HISS run on vacant Si site near the boundary between HfO2 and a Si(001) substrate, 3.0 Å into the Si from interface 2, the lower (001) face of Si against HfO2, at a site bonded to 4 Si (remark: one site in one model; a nearby site is lower; a lower state of another sort isn't counted; not converged with the cell's size; a broken-symmetry spin state; the same calculation in HSE06 missed its lab check) finished: transition level above valence band of Si (+1/0) = 0.38 eV
HSE run on Si4O5N2 layer on Si(001), Si dangling bond (backed by three Si, a model of the Pb1 centre) with added S near the interface, 1.1 Å on the silicon side of interface no. 2 (remark: one site in one model; a lower structure may be missing; the passivant also bonds to other atoms; this method missed its lab check) finished: transition level above valence band of Si (+1/0) = 0.59 eV, transition level above valence band of Si (0/-1) = 0.83 eV
HSE run on interstitial H near the interface of Al2O3 on Si(001), 0.8 Å into the amorphous Al2O3 from interface 2, the lower (001) face of Si against Al2O3, bonded to 1 O at charge +1, bonded to 1 Si at charge -1 (remark: one site in one model; one charge is only metastable; the defect moves or rebonds away from this site; this method missed its lab check) finished: transition level above valence band of Si (+1/0) = 1.30 eV, transition level below conduction band of Si (+1/0) = -0.17 eV, transition level above valence band of amorphous Al2O3 (+1/0) = 4.66 eV, transition level below conduction band of amorphous Al2O3 (+1/0) = 0.78 eV
HISS run on interstitial O near the Si(001)/HfSiO4 interface, 0.8 Å into the Si from interface 2, the lower (001) face of Si against HfSiO4, bonded to 2 Si at charge 0, bonded to 1 Hf + 1 Si at charge -2 (remark: one site in one model; a metastable level in HSE06; includes a wider rearrangement of the stack; the defect moves or rebonds away from this site; its depth differs with its charge; the same calculation in HSE06 missed its lab check) finished: transition level above valence band of Si (-1/-2) = 0.16 eV